First-principles data

r2SCAN+U shifted to the HSE06 gap run on Ti6BaO12 in C2/m finished: zero-frequency electronic refractive index = 2.60, ε∞ = 6.76, RI at 589 nm = 1.67, Δn(λ → ∞) = 0.947, birefringence at 589 nm = 1.387, absorption threshold for vertical transitions at α = 1 μm⁻¹ = 1.21 eV
r2SCAN+U run on titanium sesquisulfate (Ti2(SO4)3) in P-1 finished: bulk/shear modulus ratio = 1.57, longitudinal wave speed cL = 5.25 km s⁻¹, shear sound velocity = 3.08 km s⁻¹, average acoustic velocity = 3.42 km s⁻¹, characteristic Debye temperature Θ = 426 K, theoretical minimum κL = 1.1 W/(m·K)
r2SCAN+rVV10 run on Nb3S4 in P-3m1 finished: reflectance dip wavelength = 570 nm, reflectance R(λ_dip) = 34 %
r2SCAN+rVV10 run on SrCaMnTe3 in Cmcm finished: conduction-band effective mass = 0.58 m_0
r2SCAN run on Al2ScGe in I4/mmm finished: CIE 1976 lightness = 83, a* = -1, colour coordinate b* = -1, chroma C* = 1
r2SCAN run on In3Ag2Ba3 in Cmcm finished: number of electrons in occupied 5p states per In atom = 2.8, normalized first moment of the occupied In 5p projected density of states about EF = -1.41 eV
r2SCAN run on W7V2 in P-3m1 finished: mean V Bader volume = 10.0 Å3, mean W Bader volume = 16.8 Å3
r2SCAN+rVV10 run on Y6FeBi2 in P-62m finished: density ρ = 6.61 g/cm³
r2SCAN run on Zn6AuPtBa2 in Fm-3m finished: formation energy = -0.38 eV atom⁻¹
r2SCAN run on Ba4N12Te in R-3 (remark: metallic, and in good metals electrons carry most of the heat) finished: bulk/shear modulus ratio = 1.67, longitudinal wave speed cL = 3.70 km s⁻¹, shear sound velocity = 2.14 km s⁻¹, average acoustic velocity = 2.37 km s⁻¹, characteristic Debye temperature Θ = 260 K, theoretical minimum κL = 0.60 W/(m·K)
r2SCAN+U+rVV10 run on MoAgKBr6 in C2/c finished: electric field gradient (EFG) Vzz at potassium nuclei = -1.16 ×10²¹ V/m², K quadrupolar asymmetry parameter ηQ = 0.12, magnitude of CQ(K) = 1.68 MHz, highest nuclear quadrupole resonance frequency of potassium = 0.844 MHz, electric field gradient (EFG) Vzz at silver nuclei = -9.10 ×10²¹ V/m², Ag quadrupolar asymmetry parameter ηQ = 0.06
r2SCAN run on La3(BO3)S3 in P-1 finished: G-modulus = 39.8 GPa, elastic modulus = 104 GPa, Poisson's ratio = 0.30, density ρ = 4.94 g/cm³, bulk modulus (K) = 85.4 GPa, AU = 0.17